DFT results

[DFT (r2SCAN)] Cr2CuO6 (No. 2): Weiss temperature = -119 K
[r²SCAN+rVV10] SrZrN2(10-14) on CaO(100): dipole-induced potential shift at the interface = 0.32 eV
[r²SCAN with HSE06 band edges] VBa2N3 (No. 64), N_i center, optimal growth conditions for forming the defect (remark: further charges may be stable): formation energy at the VBM for charge state +3 = 0.84 eV, formation energy at the VBM for charge state +2 = 0.89 eV
[HSE06 + SOC] NaGaCl4 (P212121), electrons: Seebeck coefficient α for a doping density of 1e+21/cm³ at 900 K = -41 μV K⁻¹
[DD-RSH-CAM] V2O5 (No. 9), C_O center, Wyck. 4a, frac. coords. 0.39 0.24 0.61: trap level Et − Ev (4+/3+) = 1.51 eV
[r²SCAN with HSE06 band edges] CuLaTeS (No. 14), Gd_La center, optimal growth conditions for forming the defect: formation energy at the VBM for charge state 0 = 0.09 eV
[HSE06 + SOC] ZnTe (No. 181): Sa (undoped, 600 K) = -858 μV K⁻¹
[r²SCAN+rVV10 with HSE06 band edges] MgGeP2(001)/ZnGeAs2(100) heterostructure (remark: not checked against measurements): valence band step from the substrate to the film = -0.73 eV, conduction band step from the substrate to the film = 0.33 eV
[r²SCAN with HSE06 band edges] MgO, Cu_i center, optimal growth conditions for forming the defect (remark: further charges may be stable): formation energy at the VBM for charge state +2 = 2.42 eV, formation energy at the VBM for charge state +1 = 3.63 eV
[DFT (r2SCAN)] IrY3Si3 (No. 12): EFG Vzz (Ir) = 13.3 ×10²¹ V/m², asymmetry parameter of the electric field gradient at Ir = 0.72, Ir NQCC (absolute value) = 263 MHz, highest Ir NQR frequency = 142 MHz
[HSE06 + SOC] SrBaOTe (No. 129), p-type transport: max. power factor/τ (T = 300 K) = 14 ×10¹⁰ W/(m K² s), max. power factor/τ (T = 600 K) = 36 ×10¹⁰ W/(m K² s), max. power factor/τ (T = 900 K) = 59 ×10¹⁰ W/(m K² s)
[r²SCAN+rVV10] AuMnTe4 (No. 10): asymmetry parameter of the electric field gradient at Mn = 0.16, EFG Vzz (Au) = 24.1 ×10²¹ V/m², asymmetry parameter of the electric field gradient at Au = 0.36
[DFT (r2SCAN)] AuAgY (No. 129), Mössbauer signal from 197Au nuclei: quadrupole splitting (QS) at the Au site = -1.61 mm/s, EFG Vzz (Au) = -15.2 ×10²¹ V/m², asymmetry parameter of the electric field gradient at Au = 0.00
[r²SCAN+rVV10] Fd-3m MgAl2O4(111) on P3121 GeO2(10-10): shortest nearest-neighbor distance across the interface = 1.78 Å
[r²SCAN + SOC] Ga3Co4Ge (No. 123): magnetocrystalline anisotropy energy per unit volume = 0.0060 MJ/m³, MAE = 0.0009 meV per magnetic atom
[DFT (r2SCAN)] HfHg3Se2F6 (No. 164): EFG Vzz (Hg) = -57.5 ×10²¹ V/m², asymmetry parameter of the electric field gradient at Hg = 0.20, Hg NQCC (absolute value) = 538 MHz, highest Hg NQR frequency = 271 MHz, EFG Vzz (Hf) = 5.23 ×10²¹ V/m²
[r²SCAN + SOC] Fe3MoHf2 (No. 166): magnetocrystalline anisotropy energy per unit volume = -1.23 MJ/m³, MAE = -0.24 meV per magnetic atom
[DFT (r2SCAN)] RbCuCl2F (I4/mcm): E_above_hull = 31 meV/atom
[DFT (r2SCAN)] (Bi2O3)0.219(La2O3)0.031(TeO2)0.75 glass (remark: a learned potential made the glass): zero-frequency dielectric constant = 25.381
[r²SCAN+U+rVV10] MnCu2Br8 (No. 2): hole effective mass at 19° from [1−10] = 1.1 m0, hole effective mass at 16° from the normal to the ab plane = 12 m0, hole effective mass at 19° from [110] = 16 m0
[DFT (r2SCAN)] AuIr2Ti3 (No. 123): Curie temperature TC = 180 K
[r²SCAN+rVV10] Sb(0001)/PbF2(111) (fluorite type) stack (remark: this method failed a lab check: a work of adhesion's change between two substrates): contact angle (CA) = 81 °
[r²SCAN + SOC] YAsOSe2 (No. 129) (remark: The undoped crystal's own electrons and holes change the coefficient by 10 μV/K or more up to 10¹⁸ per cm³ at 300 K, up to 10¹⁹ at 600 K and up to 10²⁰ at 900 K, and the second set's often at heavier doping and lower temperature too. Those values, of which some even have their sign reversed, hang on the gap, and on giving electrons and holes the same relaxation time. r2SCAN usually makes a gap too narrow): intrinsic Seebeck coefficient at 600 K = -8 μV K⁻¹
[DFT (r2SCAN)] monoclinic ZrO2 (P21/c), N on O's site next to Sr on Zr's site (remark: N_O–Sr_Zr(0) is lower with its parts further apart): metastable trap level Et − Ev (+/0) = 1.15 eV
[DFT (r2SCAN)] GaAuPt3Ba (No. 187), Mössbauer signal from 197Au nuclei: quadrupole splitting (QS) at the Au site = -3.03 mm/s, EFG Vzz (Au) = -28.5 ×10²¹ V/m², asymmetry parameter of the electric field gradient at Au = 0.00
[r²SCAN with HSE06 band edges] La5O2NS4 (C2/m), S on O's site, site 4i at 0.5 0 0.09, in the growth that favours it most (remark: further charges may be stable): midgap formation energy = 1.01 eV
[DFT (r2SCAN)] Au2Pt (No. 164): EFG Vzz (Pt) = -3.56 ×10²¹ V/m², asymmetry parameter of the electric field gradient at Pt = 0.00, EFG Vzz (Au) = -2.28 ×10²¹ V/m², asymmetry parameter of the electric field gradient at Au = 0.00, Au NQCC (absolute value) = 30.1 MHz, highest Au NQR frequency = 15.1 MHz
[DFT (r2SCAN)] Cu3IrSr (No. 63): EFG Vzz (Ir) = -8.08 ×10²¹ V/m², asymmetry parameter of the electric field gradient at Ir = 0.63
[r²SCAN with HSE06 band edges] BeMgS2 (No. 122), Mg_i center (remark: further charges may be stable): number of singly occupied orbitals in the 0 charge state = 0.00
[r²SCAN+U] BaEu2P2O8 (No. 166): Curie temperature TC = 11 K, mean-field critical temperature = 22 K, Weiss temperature = 22 K, spin wave (SW) bandwidth WSW = 3.1 meV, spin-wave stiffness constant D = 2.0 meV Å²
[DD-RSH-CAM] PdP2 (C2/c), Ge on P's site: trap level Et − Ev (0/−) = 0.02 eV, trap depth Ec − Et (0/−) = 0.84 eV
[DFT (r2SCAN)] β-SrCN2 (No. 166), calculated at 300 K: intragrain lattice thermal conductivity along a for a grain size of 100 nm = 8.8 W m-1 K-1, lattice thermal conductivity along the b axis within a single 100 nm grain = 8.8 W m-1 K-1, single-grain lattice thermal conductivity κl (c axis, 100 nm grain) = 7.0 W m-1 K-1